First-principles data

Calculations on substitutional Hf on the Y site (Hf_Y) in cubic yttrium sesquioxide (charge 0, spin 1/2, on the Y site with 6 O at a mean 2.28 Å, about C1 symmetry, nucleus: Y with 6 O at 2.24 to 2.38 Å, 3.82 Å from the atom with the most spin) with DD-PBE0 on HSE06 geometries yield a spin density integrated over the atom's Voronoi cell of 0.158 electrons.
With PBEsol, we obtain for diffusion of the Al vacancy along the coincidence interface of IrAl(110) with O-terminated α-quartz SiO2(0001) (10:6 lattice match, 0° rotation, strains of 1.4% and -0.6% in SiO₂) (remark: the same calculation in r2SCAN missed its lab check; an idealized interface) a migration energy barrier in the [001] direction of 2.70 eV, a migration energy barrier in the [11̄0] direction of 2.15 eV, a migration barrier along the easiest direction, referenced to bulk of -0.30 eV and a migration barrier in the easiest direction minus the bulk's, plus the segregation energy of 1.20 eV.
With PBEsol ΔSCF on r2SCAN+rVV10 geometries, we obtain for a C atom (bonded to 3 H and N; one of 4 alike) of intact adsorbed Hf(NEtMe)4 on pristine TiN (100) facet (0.56 nm⁻² coverage) (remark: not checked against measurements; the hole is probably overscreened in this small cell) a core-level C 1s binding-energy shift (relative to C bonded to 3 H and N in gaseous Hf(NEtMe)4, a mean over 4 such atoms, after adding the adsorbate-free surface's work function) of -1.50 eV.
With RPBE//r2SCAN+rVV10, we obtain for the reaction TiCl4 → TiCl3* + Cl* (dissociative adsorption) on clean monoclinic WO₃(001) (surface supercell of 1.08 nm²) (remark: r2SCAN+rVV10 missed its lab check on barriers) a barrier height referenced to the adsorbed state of 0.38 eV, an ETS relative to separated reactants of 0.97 eV, a reverse barrier height Eb,rev of -0.05 eV and an energetic span δE, max(Ej − Ei) with state j after state i of 1.02 eV.
With PBEsol on rescaled r2SCAN geometries, we obtain for an isolated [100] nanowire with a diameter of 0.56 nm, made of TiAl (titanium monoaluminide) in No. 123 (indices of the four-atom cell, 6 atoms per repeat, Al₃Ti₃) (remark: functionals differ widely on its moments) a N(EF) of 0.836 states/(eV atom).
Calculations on O_i in a-In-Ga-Zn-O (In:Ga:Zn = 2:1:2) (site whose relaxed q = 0 state is a peroxy group, bonds in Å: first O to Ga 1.88 and In 2.24, second O to In 2.19 and 2.24) with r2SCAN (remark: a learned potential made the glass; not checked against measurements, and a related check on crystals missed; a single hole may be bound too weakly; one site in one model; includes a lasting rearrangement of the glass; a lower form of another sort isn't counted) yield a (0/1−) charge transition level below the CBM of 0.46 eV, a (1−/2−) charge transition level below the CBM of 0.96 eV, a (0/1−) charge transition level above the VBM of 0.70 eV and a (1−/2−) charge transition level above the VBM of 0.19 eV.
With RPBE on r2SCAN geometries, we obtain for Pd migration by the interstitial mechanism in Ni2Si in Pnma (axes b < a < c) (remark: not checked against measurements; the whole cell distorts, so it may depend on the cell's size) a diffusion barrier along [010] of 1.24 eV, an activation energy for migration in three dimensions of 1.39 eV and a solution energy at the highest saddle point, relative to bulk Pd of 3.92 eV.
With r2SCAN, we obtain for an O atom (bonded to 1 Ga and 3 Zn at 1.89 to 2.06 Å) in amorphous In-Ga-Zn oxide (In:Ga:Zn = 1:3:2) (defect-free, quenched sample 8) (remark: such values missed their lab check; a learned potential made the glass) a ¹⁷O NMR quadrupolar coupling parameter C_Q of -2.87 MHz and an EFG asymmetry parameter η of 0.84.
Calculations on the band of the rock of CH3 bonded to Si (mixed with the antisymmetric Si-C stretch of CH3 bonded to Si; the 3rd highest in wavenumber of 3 such; 2 modes per cell) at the reacting site before the step O-SiMe3* + AlMe2(OiPr) → O-AlMe(OiPr)* + SiMe4 (earlier: SiMe3(NMe2) binds at O-H and loses NMe2 as HNMe2) on OH-terminated α-cristobalite SiO₂(101) with 4.9 single Si-OH groups per nm² (simulation cell of 1.6 nm²) with PBEsol (remark: not checked against measurements) yield an infrared intensity per cell for polarization perpendicular to the surface of 0.0 km/mol.
With LDA, we obtain for a parallel bilayer of CdI2-type CaCl2 in AbC CaB stacking (anion positions in capital letters, lowest atomic plane first) (remark: not checked against measurements) a stacking energy relative to AbC AbC of 46.72 meV per unit cell and a distance from the top atomic plane of the lower layer to the bottom atomic plane of the upper layer of 3.539 Å.
With harmonic transition-state theory on optB88-vdW//rev-vdW-DF2, we obtain for the reaction Mo(NH3)Cp2* → Mo(NH3)(Cp)* + (Cp)* on Mo/N-terminated β-Mo2N(001) (remark: the same calculation in rev-vdW-DF2 missed its lab check on barriers; the barrier may be far too high, as the path may not begin at the reactant's lowest pose; no saddle was found on the path) a log10 of the reverse rate coefficient in s⁻¹ per surface site at 300 °C, for unit coverages of the reacting species of 10.1.
Calculations on O-vacancy defect in a-Al-Sn-Zn-O of metal composition Al:Sn:Zn = 1:2:4 (atomic) (12 sites able to capture electrons sampled, EF − E_CBM = 0) with HSE06 (remark: a learned potential made the glass; not checked against measurements) yield a fraction of sites for which q = 0 is the stable charge state of 92 % and a fraction of sites for which q = +2 is the stable charge state of 8 %.
With optB88-vdW//rev-vdW-DF2, we obtain for SiH3Cl adsorbed on Si-terminated tetragonal MoSi2(112) precovered with 8.1 Cl per nm² (1.24 nm² cell) (remark: the same calculation in rev-vdW-DF2 missed its lab check on clean surfaces; the surface itself rearranges; the layer has a lower arrangement that the search missed; may include a further rebuilding of the surface) an energy of adsorption (negative = exothermic) of -0.45 eV and a change in adsorbate binding energy from the clean surface (positive = weakened, negative = strengthened) of -0.05 eV.
Calculations on an O atom (bonded to 1 In and 2 Ga at 1.82 to 2.52 Å) in amorphous indium-gallium oxide (1:5 In:Ga) (sample 5, generated by quenching, no defect introduced) with r2SCAN (remark: such values missed their lab check; a learned potential made the glass; the sign means little, as η is near 1) yield a ¹⁷O NMR quadrupolar coupling parameter C_Q of 5.60 MHz and an EFG asymmetry parameter η of 0.90.
Calculations on the reaction Al* + 3 F* + 2 N2H4(g) → Al vacancy + AlF3(N2H4)2(g) at a top Al atom (originally bonded to 5 F) on 5-coordinate surface site on α-AlF₃(011̄2) (cell area 1.92 nm²) with rev-vdW-DF2//r2SCAN+rVV10 (remark: not checked against measurements) yield an overall reaction energy per removed atom of 2.07 eV.
Calculations on the etch step (*N)3SiF + HCl(g) → (*N)2SiClF + *NH (HCl breaking the Si-N back bond) on non-crystalline Si₃N₄ with surface concentrations [NH₂] = 4.3 nm⁻² and [NH] = 4.3 nm⁻² (site: Si, initial bonds: F 1.61 Å, N 1.74 Å, N 1.74 Å, N 1.75 Å, bond broken: 1.74 Å, cell area: 1.16 nm²) with r2SCAN+rVV10 (remark: not checked against measurements; a proton is already shared or passed in the adsorbed state; one patch of a glass that a learned potential made; one site of one small amorphous model; the surface is metastable, as it has a lower form) yield an adsorption energy of the pre-reaction complex (negative if exothermic) of -1.08 eV.
Calculations on the gas-phase reaction Sc(OH)₂Br + H₂O → Sc(OH)₃ + HBr with ωB97X-D3(BJ) yield a length of the new hydrogen–bromine bond in the second reaction product of 1.42 Å and a H–Br Mayer bond order in the second product (new bond) of 0.99.
Calculations on a slab model of the monoclinic ZrO₂ (111) surface (P21/c, free-standing, 6 cation layers) (clean surfaces, 2 Gd substituting for Zr and 1 O vacancy per 49 Å² cell, dopants in the central layers) with one-shot HSE06 on r2SCAN+rVV10 orbitals and geometries (remark: not checked against measurements) yield a dopant solution energy (bixbyite Gd₂O₃ consumed, monoclinic ZrO₂ formed) of 0.624 eV per Gd.
Calculations on BaTiO₃ perovskite (1 Mg_Ti + 1 O vacancy per 8 f.u.) (minimum-energy arrangement among those tried, cell and ions relaxed to zero stress, Cm, pseudocubic directions a ≤ b ≤ c, single-domain state, fixed cell, 0 K) with LDA (remark: the same calculation in r2SCAN+rVV10 missed its lab check; the cell is polar, so this may be a frozen ferroelectric's response) yield a mean static dielectric constant ε0 of 138, a static relative permittivity along the a axis of 180, an εb(0) of 180 and a static permittivity εc of 53.3.
With r2SCAN, we obtain for an O atom (bonded to 3 Ga; 3.83 Å from the defect) at an O vacancy holding one H (charge -1; as H on metal; the missing O was bonded to 1 In and 2 Ga; nearest metals Ga at 2.0 Å, Ga at 2.2 Å, In at 2.3 Å, In at 2.8 Å and In at 3.5 Å) in amorphous In-Ga oxide (In:Ga = 1:1) (remark: such values missed their lab check; a learned potential made the glass; metals trap two of the electrons, and in HSE06 such forms are almost never as stable as charge +1; includes a lasting rearrangement of the glass) a ¹⁷O NMR quadrupolar coupling parameter C_Q of 4.08 MHz and an EFG asymmetry parameter η of 0.87.
With r2SCAN+rVV10, we obtain for ZrO₂:(Sc,W) in the polar Pca2₁ phase, on 6.25% and 3.12% of cation sites respectively (cell and ions relaxed to zero stress, single Zr₂₉Sc₂WO₆₄ SQS cell) a density ρ of 6.067 g cm⁻³ and an effective polar phonon frequency of 303 1/cm.
Calculations on Hf on Mo's site in amorphous MoN (mean over sites) with PBEsol on r2SCAN geometries (remark: not checked against measurements; a learned potential made the glass) yield a substitution energy relative to bulk Hf and bulk Mo of -1.79 eV.
Calculations on a pair made of substitutional Te and substitutional Pt (Te_Si–Pt_Si) in elemental silicon-I (spin state with total moment 0 μB for defect charge +2 and 1 μB for defect charge +1) with HISS + one-dimensional multiphonon theory with HSE06 coupling (remark: such values missed their lab check badly, and real capture can be far faster) yield a σp (direct multiphonon, 300 K, q = +1) of 1.2e-16 cm².
With r2SCAN on HSE06 geometries, we obtain for a pair made of the B vacancy and substitutional Si on the B site (V_B–Si_B) in BN (boron nitride) in No. 216 (charge +1, spin 3/2, about Cs symmetry, nucleus: B with 4 N at 1.53 to 1.58 Å, 3.09 Å from the atom with the most spin, mean of 2 alike) a CQ(¹¹B) of 0.31 MHz and a spin density integrated over the atom's Voronoi cell of -0.009 electrons.